DFT results

Task: estimate the HSE06 result for an Os substitutional on In in bixbyite indium sesquioxide (charge +1, spin 1, on the In site with 6 O at a mean 2.18 Å, about Ci symmetry, nucleus: In with 6 O at 2.11 to 2.22 Å, 3.83 Å from the atom with the most spin, mean of 2 alike) (remark: rough, as it's sensitive to the k-mesh; the isotropic part lacks core polarization).
Answer: ¹¹⁵In isotropic hyperfine constant 25.9 MHz and b(¹¹⁵In) (A∥ = a + 2b) 1.31 MHz